First-principles data

With r2SCAN+rVV10, we obtain for a Ru atom (bonded to 9 C, and to Al of the surface) of intact adsorbed Ru(EtCp)2 on clean (10-10)-oriented AlN surface (surface concentration Γ = 0.59 nm⁻²) (remark: partly dissociated, with a bond stretched by over 18%) a shortest bond length Ru-C of 2.15 Å, a longest bond length Ru-C of 2.23 Å, a bond length Ru-Al (to the surface) of 2.63 Å and a height above the adsorbate-free surface's top heavy atom of 2.9 Å.